First-principles data

compound	symmetry	case	method	remark	result
the gas-phase reaction La(iPr-amd)3 + H2O → La(OH)(iPr-amd)2 + HiPr-amd	-	iPr-amd: N,N'-diisopropylacetamidinato	transition-state theory on PBE0-D3(BJ)	not checked against measurements; the saddle lies below the separated products; the reactants first form a complex; the barrier from the reactants' complex may be much higher	log10 of the rate per molecule in s⁻¹ under 100 Pa of the co-reactant (300 °C) 6.9; log10 of the rate per molecule in s⁻¹ under 100 Pa of the co-reactant (400 °C) 6.1
adsorbed cyclo-CH(CH₃)CH₂CH₂CH₂CH₂ on the (211) surface of iridium	-	-	rev-vdW-DF2	this method missed its lab check	adsorption energy (negative if bound) -0.87 eV; formation energy (against CH4(g) and H2(g)) 3.13 eV
aqueous conversion of [ZnF(H2O)5]⁺ (octahedral, singlet) to [ZnF(H2O)3]⁺ (tetrahedral, singlet)	-	balanced by liquid water	LC-ωPBE-D3(BJ)/SMD//B3LYP-D4 with no outer waters	not checked against measurements	standard Gibbs energy change at 25 °C 3.4 kJ/mol
amorphous InGaZnO₄ cooled from the melt at 3 K/ps	-	Zn atom (bonded to 4 O and 1 H; to 5 O without the defect; 1.92 Å from the defect) at interstitial H (charge -1; as H on metal; nearest metals In at 1.9 Å, Zn at 1.9 Å, Zn at 2.5 Å, In at 3.2 Å and In at 3.3 Å)	LAK on r2SCAN geometries	such values missed their lab check; a learned potential made the glass; usually not the lowest form at this charge; includes a lasting rearrangement of the glass; the sign means little, as η is near 1	quadrupole coupling C_Q of ⁶⁷Zn 17.3 MHz
amorphous In-Ga-Zn oxide (In:Ga:Zn = 1:3:2)	-	Zn atom (neighbours O at 1.92, 1.93, 1.96 and 2.08 Å; nearest metal Zn at 2.78 Å; 3.02 Å from the defect) at interstitial H (charge 0; as H on metal; nearest metals In at 2.2 Å, Ga at 2.7 Å, Ga at 2.9 Å, Zn at 3.0 Å and Zn at 3.0 Å)	HSE06 on r2SCAN geometries	a learned potential made the glass; this form is never the stable one in HSE06	net s spin on the atom (in its PAW sphere) -0.001 electrons; net p spin on the atom (in its PAW sphere) -0.001 electrons; net d spin on the atom (in its PAW sphere) 0.000 electrons
gaseous Ti(NMe2)3⁺	-	singlet, cation of: tris(dimethylamido)titanium	ωB97X-D3(BJ)	-	Ti-N distance (center to ligand) 1.834 Å; N-Ti-N angle 113 degrees
clean (110) surface of InP	-	F atom (bonded to P of the surface) of reacted F2 (split into F (on P) and F (on In)), coverage 0.68 per nm²	r2SCAN on r2SCAN+rVV10 geometries	other products may be lower	Bader charge of F (ground state) -0.81 e; Bader charge of F (with the core hole, counting its charge) -0.05 e; adsorbate's gain of Bader electrons with the core hole (which overstates the charge transfer) 0.22
reaction Mo((CH3)3CN)2(N(CH3)2)(NH3)* → Mo((CH3)3CN)2(HN(CH3)2)(NH2)* on Mo/N-terminated β-Mo2N(001)	-	-	rev-vdW-DF2	this method puts whole depositions too far uphill; the program warned about an electronic state	reaction energy (each species adsorbed separately) -0.12 eV
ruthenium metal (Ru)	P6₃/mmc	-	PBEsol + non-self-consistent spin-orbit coupling on rescaled r2SCAN geometries	not checked against measurements	bulk ballistic conductance per area at 300 K (along [11-20]) 1.46 ×10¹⁵ S/m²
an isolated pair of neutral P and Bi atoms	-	lowest electronic state found, relative to the separate atoms	scalar-relativistic LDA	not checked against measurements; lacks spin-orbit coupling, which matters here	interaction energy (1 Å apart) 150.8 eV; interaction energy (1.1 Å apart) 98.42 eV; interaction energy (1.2 Å apart) 64.82 eV; interaction energy (1.3 Å apart) 42.34 eV; interaction energy (1.4 Å apart) 26.87 eV; interaction energy (1.5 Å apart) 16.11 eV
In-Ga-O in the amorphous phase (In:Ga at. ratio 1:5)	-	12 O atoms (those within 4 Å of the defect) at an O vacancy holding one H (charge +1; as H on metal; the missing O was bonded to 3 Ga; nearest metals Ga at 1.8 Å, Ga at 1.8 Å, Ga at 2.2 Å, Ga at 3.5 Å and Ga at 3.9 Å)	r2SCAN	not checked against measurements; a learned potential made the glass; without the cell's charged background, about 0.2 eV higher per unit of positive charge	mean initial-state O 1s binding-energy shift (relative to the same atoms without the defect) 0.29 eV
an O vacancy near the interface of amorphous SiO2 on amorphous InGaZnO4	-	1.3 Å into the amorphous InGaZnO4 from interface 1, at a site bonded to 1 Ga + 2 In	HSE06	one site in one model; this method missed its lab check	isotropic Ga-69 hyperfine coupling of the atom with the most spin (charge state +1) 1110.3 MHz
otherwise H-terminated Si(001)-(2×1)	-	reaction SiH4(g) → SiH3* + H* (dissociative adsorption) at the two atoms of one dimer (bare Ge and bare Ge), 2.36 nm² cell	r2SCAN+rVV10	-	zero-point correction to the activation barrier (from the adsorbed state) -0.04 eV; zero-point correction to the transition-state energy (relative to the separated reactants) 0.00 eV; zero-point correction to the adsorption energy before reaction 0.03 eV; zero-point correction to the reaction energy (from the separated reactants to the product) 0.04 eV
process e⁻ + GaH₂(NH₃) → GaH(NH₃)⁻ + H (DEA, gas phase, product anion as loosely associated fragments)	-	-	ωB97M-V//ωB97X-D3(BJ)	not checked against measurements	thermochemical threshold energy at 0 K 2.03 eV
pristine Cu(111)	-	surface Cu atom (bonded to 9 Cu, and to S of the adsorbate; 0.1 Å above the adsorbate-free surface's top heavy atom) beside intact adsorbed EtSH, coverage 1.14 per nm²	RPBE ΔSCF on r2SCAN+rVV10 geometries	its lab check passed, but had no case like this	core-level Cu 2p3/2 binding energy (from the Fermi level, calibrated to one measured line) 932.80 eV; core-level Cu 2p3/2 binding-energy shift (relative to the substrate's own line) -0.01 eV
non-crystalline In–Ga–Zn oxide with [In]:[Ga]:[Zn] = 1:2:1	-	O atom (bonded to 1 In, 1 Ga and 2 Zn; 3.75 Å from the defect) at interstitial H (charge +1; as a hydroxyl; nearest metals Zn at 2.4 Å, Zn at 2.5 Å, Zn at 2.7 Å, Ga at 3.1 Å and Ga at 3.1 Å)	r2SCAN	such values missed their lab check; a learned potential made the glass	quadrupole coupling C_Q of ¹⁷O -2.01 MHz; field-gradient asymmetry η 0.75